First-principles data

- β-ZrF₄(100) with one added ZrF₄ unit, added Zr atom (originally bonded to 6 F) carrying 1 THF, 1.54 nm² slab cell: r2SCAN+rVV10 Bader charge on Zr 2.85 e, summed ligand Bader charge 0.14 e, outward relaxation of the Zr atom 0.17 Å, shortest Zr–surface bond length 2.11 Å, number of bonds anchoring the zirconium atom to the surface that remain 4